Cu2ZnGeS4 (Pc); HSE06 with spin-orbit coupling; calculated VBM–CBM gap: 2.05 eV; vs lab value: Cu2ZnGeS4 (orthorhombic, Pmn21): band gap = 2.04 eV
Tl<sub>3</sub>AsTe<sub>3</sub> (P1); r2SCAN+rVV10; E<sub>f</sub>: -0.19 eV/atom
YInSn<sub>2</sub> (P4/mmm); r2SCAN; E<sub>f</sub>: -0.46 eV/atom
KZnSb (P4/nmm), temperature: 300; PET-OMat, anharmonic (SCPH), on a structure that the potential relaxed and DFT didn't; lowest static phonon frequency in the supercell at 300 K (SCPH, machine-learned potential): 22 1/cm; lowest cell-doubling ω<sub>static</sub> (SCPH, 300 K, MLIP): 22 1/cm; σ^A (300 K, SCPH, MLIP, incl. zero-point motion): 0.35; vibrational contribution to the free energy at 300 K by SCPH with a machine-learned force field (MLFF): -62.9 meV/atom; onset temperature of phonon stability (SCPH, ML potential): 0.0 K; σ^A (300 K, SCPH, MLIP, no zero-point motion): 0.34